Simulation summary

## hafnium nitride (Fm-3m, #225), isolated [111] wire in vacuum, 0.43 nm in diameter,, periodic Hf5N5 cell of 10 atoms, competing spin-polarized solution, site moments reaching 0.24 μ_B and adding up to 0.67 μ_B per cell
DFT (r2SCAN) results
remark: not checked against measurements; magnetic here, unlike the bulk, perhaps spuriously; not relaxed again in its lowest spin state; another spin state competes; a lower magnetic state may have been missed
ballistic conductance per cross-sectional area (300 K, current along the wire): 0.000 ×10¹⁵ S/m²